DFT results

PBEsol predicts that the (11-20) surface of PtSb2 (space group P-3m1) (5.9 Å film) has a surface energy of 1.00 J/m².
PBEsol predicts that the MgZn<sub>4</sub>S<sub>5</sub> (100) surface (space group I-4, No. 82) (8.6 Å slab) has a surface energy of 1.00 J/m².
PET-OMat-S (machine-learned potential) predicts that the CdZnSeTe (11-20) surface (space group P3m1, No. 156) (8.7 Å slab) has a surface energy of 0.08 J/m².
PET-OMat-S (machine-learned potential) gives the orthorhombic Co<sub>2</sub>P (001) surface (6.5 Å slab) a surface energy of 1.82 J/m².
PBE predicts that the rocksalt HfN (001) surface (space group Fm-3m, No. 225) (11.2 Å slab) (remark: doubtful: it includes the strain energy of another functional's geometry) has a surface energy of 1.41 J/m².
PBEsol gives the GeSiO<sub>4</sub> (001) surface (space group P2<sub>1</sub>, No. 4) (21.1 Å slab) a surface energy of 1.63 J/m².
r²SCAN+rVV10 predicts that the (110) surface of zircon-type LuVO4 (space group I41/amd) (5.0 Å film) has a surface energy of 1.10 J/m².
PBE gives the wurtzite CdTe (10-10) surface (8.1 Å slab) a surface energy of 0.17 J/m².
PBE+U predicts that the (11-20) surface of LiNiOS (space group R3m) (9.1 Å film) (remark: doubtful: it includes the strain energy of another functional's geometry) has a surface energy of 0.29 J/m².
PET-OMat-S+D3(BJ) (machine-learned potential) predicts that the (010) surface of InGaPAs (space group Cm) (10.3 Å film) has a surface energy of 0.67 J/m².
PBE gives the cubic AlP (110) surface (3.9 Å slab) a surface energy of 0.71 J/m².
PET-OMat-S (machine-learned potential) predicts that the (100) surface of FeB-type HfSi (space group Pnma) (17.1 Å film) has a surface energy of 2.29 J/m².